Simulation summary

golden rule with model ε(q) on k·p from HSE with spin-orbit coupling, exact exchange interpolated by composition run on InAs at a strain of +1.7% finished: log₁₀ Cp (direct Auger) = -25.93 cm⁶/s